Computed values

1. a-SiO₂ with an OH site density of 4.1 sites/nm², reaction [C4H12NSi]* + Mo(C6H6)2 → [C4H12NSi]Mo(C6H6)* + C6H6 at a full inhibitor layer of bis(dimethylamino)dimethylsilane (bound by SiMe2(NMe2)2 + H* → SiC4H12N* + C2H7N; 2.1 per nm²), surface cell area 1.45 nm², p = 10 Pa: transition-state theory on ωB97M-V//r2SCAN+rVV10 (remark: not checked against measurements; from a constrained structure, not a true saddle; one patch of a glass that a learned potential made; the slab has a lower form; with estimated vibrations) Arrhenius activation energy of the reaction from the adsorbed state (250 °C) 1.71 eV, log10 of the rate constant of the reaction from the adsorbed state in s⁻¹ (250 °C) -4.5